Simulation summary

With r2SCAN+U and HSE06, we obtain for KNiH9C2O10 in P-1 (remark: has imaginary modes) an electronic permittivity of 2.38, a refractive index of 1.54, a birefringence of 0.142, a reflectance below the gap of 0.045, an electronic polarisability of 15.4 Å³ per formula unit and a highest polar longitudinal frequency of 3562 cm-1.

With r2SCAN+U and HSE06, we obtain for Ba2F10Mg2Mn in C2/m an electronic permittivity of 2.23, a refractive index of 1.49, a birefringence of 0.010, a reflectance below the gap of 0.039, an electronic polarisability of 14.3 Å³ per formula unit and a highest polar longitudinal frequency of 570 cm-1.

With HSE06, we obtain for beta-barium metaphosphate an electronic permittivity of 2.60, a refractive index of 1.61, a birefringence of 0.006, a reflectance below the gap of 0.055 and an electronic polarisability of 10.5 Å³ per formula unit. Measurements on BaP2O6 (amorphous) find a refractive index of 1.5899 (at 546.06 nm, melt-quenched glass).

With HSE06, we obtain for Mg3O6W in R-3 an electronic permittivity of 3.62, a refractive index of 1.90, a birefringence of 0.029, a reflectance below the gap of 0.097 and an electronic polarisability of 12.1 Å³ per formula unit.

Calculations on CoO6Sr2Ti in Fm-3m with HSE06 yield an electronic permittivity of 6.82, a refractive index of 2.61, a birefringence of 0.000, a reflectance below the gap of 0.199 and an electronic polarisability of 17.7 Å³ per formula unit.

Calculations on BeF4KLi in P63 with HSE06 yield an electronic permittivity of 1.76, a refractive index of 1.33, a birefringence of 0.004, a reflectance below the gap of 0.020 and an electronic polarisability of 4.53 Å³ per formula unit.

Calculations on BeK4P2 in R-3m with HSE06 yield an electronic permittivity of 3.91, a refractive index of 1.98, a birefringence of 0.178, a reflectance below the gap of 0.108 and an electronic polarisability of 26.0 Å³ per formula unit.

Calculations on CrFO4S in C2/c with HSE06 yield an electronic permittivity of 2.98, a refractive index of 1.73, a birefringence of 0.077, a reflectance below the gap of 0.071 and an electronic polarisability of 7.61 Å³ per formula unit.

With r²SCAN, we obtain for InLa3O6 in Cmc21 an electronic permittivity of 4.21, an ionic permittivity of 13.5, a refractive index of 2.05, a birefringence of 0.060, a reflectance below the gap of 0.119 and an electronic polarisability of 20.3 Å³ per formula unit.

Calculations on AlOF in Pnma with HSE06 yield an electronic permittivity of 2.36, a refractive index of 1.54, a birefringence of 0.016, a reflectance below the gap of 0.045 and an electronic polarisability of 2.30 Å³ per formula unit.

With HSE06, we obtain for Ba8CuO24W3Y4 in I4/mmm an electronic permittivity of 4.24, a refractive index of 2.06, a birefringence of 0.017, a reflectance below the gap of 0.120 and an electronic polarisability of 74.2 Å³ per formula unit.

Calculations on Bi4HfNi4Zr2 in I-42m with r²SCAN yield an electronic permittivity of 20.4, an ionic permittivity of 4.08, a refractive index of 4.52, a birefringence of 0.054, a reflectance below the gap of 0.407 and an electronic polarisability of 48.5 Å³ per formula unit.